{"compound": "V_Si near the 4H-SiC/SiO2 interface, SiO2 on both polar faces", "system": "0.7 Å into the 4H-SiC from interface 1, the Si face, (0001), of 4H-SiC against SiO2, at a site bonded to 3 C + 1 O", "method": "r2SCAN", "remark": "one site in one model; one charge is only metastable; not converged with the cell's size; the same calculation in HSE06 missed its lab check", "transition level above valence band of 4H-SiC (-3/-4) [eV]": 3.05}